GGA-PBEsol predicts that a neutral tellurium vacancy (next to 3 In and 3 Sb) in a sheet of InSbTe₃ (20-atom cell, from the pure elements) has a formation energy of 1.50 eV. r²SCAN gives a neutral magnesium vacancy in Cd₂MgS₃ (cadmium magnesium sulfide) (P3m1, No. 156) (24-atom cell, from the pure elements) (remark: doubtful: it includes the strain energy of another functional's geometry) a formation energy of 6.24 eV. PET-OMat-S (machine-learned potential) predicts that a neutral chlorine vacancy in AgCCd₂Cl (Pm, No. 6) (30-atom cell, from the pure elements) has a formation energy of 1.66 eV. PET-MAD-S 1.6 (machine-learned potential) predicts that neutral titanium on the hafnium site (site 2 of 2) in CHf₂N₂Ti (Imm2, No. 44) (30-atom cell, from the pure elements) has a formation energy of 0.05 eV. LDA predicts that a neutral tungsten vacancy (next to 6 S) in Mo₂S₅Se₃W₂ (P3m1, No. 156) (36-atom cell, from the pure elements) (remark: doubtful: it includes the strain energy of another functional's geometry) has a formation energy of 5.96 eV. SevenNet-0 (machine-learned potential) predicts that a neutral titanium vacancy in a sheet of SnMgTiTe₄ (tin magnesium titanium telluride) (28-atom cell, from the pure elements) has a formation energy of 1.50 eV. r²SCAN+rVV10 predicts that a neutral Te-on-Se antisite (site 4 of 4) in In2TeSe (P1) (32-atom cell, from the pure elements) (remark: doubtful: it relaxed to a cell whose proportions differ from the given one's by over 8%) has a formation energy of 0.44 eV. GGA-PBEsol predicts that a neutral silicon vacancy (site 3 of 9) in ordered Sn₀.₁Si₀.₉ (Cm, No. 8) (30-atom cell, Sn-rich) (remark: doubtful: it includes the strain energy of another functional's geometry) has a formation energy of 1.99 eV. LDA predicts that a neutral tungsten vacancy in MoSSe₃W (P3m1, No. 156) (24-atom cell, from the pure elements) (remark: doubtful: it includes the strain energy of another functional's geometry) has a formation energy of 4.99 eV. PET-OMat-S (machine-learned potential) gives a neutral indium vacancy (site 4 of 5) in a sheet of In₅GaSe₆ (indium gallium selenide) (36-atom cell, from the pure elements) a formation energy of 1.78 eV. GGA-PBEsol predicts that a neutral tin vacancy (next to 3 S and 3 Se) in SSeSn₃Te (P3m1, No. 156) (24-atom cell, from the pure elements) has a formation energy of 0.87 eV. PBEsol+D3(BJ) predicts that a neutral copper interstitial defect in InAl₂Sb₃ (indium aluminum antimonide) (P3m1, No. 156) (24-atom cell, from the pure elements) (remark: doubtful: it includes the strain energy of another functional's geometry) has a formation energy of 1.41 eV.